crystal  space group  case  method  calculated band gap [eV]
Sr$_{2}$YInSe$_{5}$ (strontium yttrium indium selenide)  Cmc2$_{1}$  on the lattice of Ba2YInSe5  HSE06@PBE  2.0